Simulation summary

formula & system & functional & Al-O Wiberg bond order (forming bond) \\
\hline
the first transition state in the aqueous cleavage of the Al-N bond of Al(OH)2(H2O)-NHAl(OH)2(H2O) (a cluster model of AlN) by H2PO4⁻ & 3 further explicit waters, etchant at 1 mol/L, a path on which the metal first binds the new group; at this point: Al-O forms & ωB97M-V/SMD//B3LYP-D4 & 0.20 \\